DFT results

crystal	case	functional	remark	result
F-terminated Si0.5Ge0.5(100)-(2×1) with one F per dimer atom	etch step F2(g) → F (on a further Ge and a further Si) + F (on the site's neighbour Si), with the surface's Ge-Si parted (the first reaction of F2 near the Ge-Si back bond of (*Ge)(*Si)(*SiF)GeF), at a site with one Ge that starts bonded to F at 1.75, Si at 2.40, Si at 2.47 and Ge at 2.44 Å, 1.22 nm² cell	r2SCAN+rVV10	one random arrangement of the alloy	vibrational zero-point correction to ΔE_ads of the unreacted molecule 0.03 eV; ZPE correction to the reaction energy (separated reactants → product) 0.05 eV
clean GaSb(110) surface	etch step *Ga + *SbH2 + HBr(g) → *Ga-Br + SbH3(g) (HBr turning SbH2 into SbH3; once the site has reacted with 2 HBr), computational cell spanning 1.58 nm² in the surface plane	r2SCAN+rVV10	-	vibrational zero-point correction to ΔE_ads of the unreacted molecule 0 eV; vibrational zero-point energy of the separated products relative to that of the separated reactants 0.00 eV
Cl-covered Ge(001)-2×1	reaction Ge2H6(g) + Cl* → GeH3* + GeH3Cl(g) (exchange with a surface group; the two bonds swap partners) at a surface Sn atom next to Ge, 2.56 nm² cell	r2SCAN+rVV10	-	zero-point vibrational contribution to ΔE_ads in the pre-reaction state 0.04 eV
a-SiO2 (4.1 OH/nm²)	etch step (*O)SiF3 + Cl2(g) → *OCl + SiClF3(g) (Cl2 breaking the last Si-O back bond; once the site has reacted with 2 HF), scission of the 1.60 Å bond at the Si with starting bonds Si-F 1.56, 1.57, 1.57 Å and Si-O 1.60 Å, in-plane cell area 1.45 nm²	r2SCAN+rVV10	one patch of a glass that a learned potential made; one site of one small amorphous model; the surface is metastable, as it has a lower form	vibrational zero-point correction to ΔE_ads of the unreacted molecule 0.01 eV; vibrational zero-point energy of the separated products relative to that of the separated reactants -0.02 eV
Cl-terminated Si(111)	reaction GeH2(g) + Cl* → GeH2Cl* (insertion in a surface bond) at a surface Si atom, calculated in a cell of 1.15 square nanometers	r2SCAN+rVV10	-	ΔZPE_ads (pre-reaction state) 0.06 eV; zero-point correction to the reaction energy from the separated reactants to the product 0.15 eV
clean Al(111)	reaction Ru(dmbd)(CO)3 → Ru(dmbd)(CO)2* + CO* (dissociative adsorption; dmbd = 2,3-dimethylbutadiene), cell cross-section 1.10 nm² parallel to the surface	r2SCAN+rVV10	a bond of the adsorbed molecule has already changed	zero-point vibrational contribution to ΔE_ads in the pre-reaction state -0.01 eV
hydroxylated rutile-phase SnO2(110) bearing 4.7 terminal and 4.7 bridging OH groups per nm²	reaction O-H* + Sn(NEtMe)4 → O-Sn(NEtMe)3* + HNEtMe (first ligand exchange), cell cross-section 1.29 nm² parallel to the surface	r2SCAN+rVV10	other bonds change too; sensitive to the slab's thickness	zero-point vibrational contribution to ΔE_ads in the pre-reaction state 0.02 eV; zero-point vibrational contribution to the energy of reaction, from isolated reactants to isolated products 0.04 eV
β-Si3N4(0001) with a mixed termination of 6.0 NH2 nm⁻² and 6.0 NH nm⁻²	etch step (*N)ZrF3 + HCl(g) → *NH + ZrClF3(g) (HCl breaking the last Zr-N back bond; once the site has reacted with 2 HF; Zr in place of the reacting Si atom; the site also has a dative bond to *NH2), computational cell spanning 1.50 nm² in the surface plane	r2SCAN+rVV10	a lower adsorbed state, with the proton already passed, may exist	vibrational zero-point correction to ΔE_ads of the unreacted molecule 0.04 eV
bare Co(0001)	reaction B2H6 → H* + B2H5* (dissociative adsorption), 0.84 nm² cell	r2SCAN+rVV10	-	zero-point vibrational contribution to ΔE_ads in the pre-reaction state -0.09 eV; zero-point energy correction to the reaction energy from the separated reactants to the product -0.09 eV
clean TiN(100)	reaction ZrCp(NMe2)3 → Zr(C5H5)(NMe2)2* + NMe2* (dissociative adsorption), cell cross-section 1.16 nm² parallel to the surface	r2SCAN+rVV10	its electronic state is in doubt	zero-point vibrational contribution to ΔE_ads in the pre-reaction state 0.04 eV; zero-point energy correction to the reaction energy from the separated reactants to the product 0.01 eV
(01-12)-oriented InF3 surface	ligand transfer F* + Al(C2H5)3 → C2H5* + AlF(C2H5)2, which hands C2H5 to a top In atom (originally bonded to 6 F), simulation cell with a 1.17 nm² cross-section parallel to the surface	r2SCAN+rVV10	-	change in zero-point energy on adsorption, before reaction 0.03 eV; difference in zero-point vibrational energy between the separated products and the separated reactants 0.00 eV
InN(10-10) surface without adsorbates	reaction In(CH3)3(g) → In(CH3)2* + CH3* (dissociative adsorption; In(CH3)2 goes to the N atom and CH3 to the In atom) at two top atoms that face each other across a trough (bare In and bare N), cell cross-section 1.61 nm² parallel to the surface	r2SCAN+rVV10	-	zero-point vibrational contribution to ΔE_ads in the pre-reaction state 0.00 eV; zero-point energy correction to the reaction energy from the separated reactants to the product 0.02 eV
ZrO2(-111) (monoclinic phase, bare surface)	etch step *ZrF + HF(g) → *ZrF-F + H (on 1 O), where F is shared with Zr (HF splitting its H-F bond; once the site has reacted with 1 HF), simulation cell with a 1.33 nm² cross-section parallel to the surface	r2SCAN+rVV10	-	change in zero-point energy on adsorption, before reaction 0.06 eV; zero-point energy correction to the reaction energy, from separated reactants to product 0.11 eV
clean In0.5Ga0.5As(110) surface	etch step *InF + HF(g) → *InF-F + H (on 1 As) (HF splitting its H-F bond; once the site has reacted with 1 HF), computational cell spanning 1.46 nm² in the surface plane	r2SCAN+rVV10	the alloy is an ordered stand-in	vibrational zero-point correction to ΔE_ads of the unreacted molecule 0.04 eV